Computed values

Q: What does DFT (PBEsol) give for randomly placed Si atoms on Ni sites in NiSi2 (Fm-3m) (12.1 per 100 lattice sites, or 36% of the Ni sites) (remark: the lattice partly rebuilt itself on relaxing; a cell changed shape, which a film might not allow)?
A: The typical Ni–Ni nearest-neighbor distance is 3.73 Å, the typical nearest-neighbor distance from Ni to Si is 2.30 Å and the typical Si–Si nearest-neighbor distance is 2.40 Å.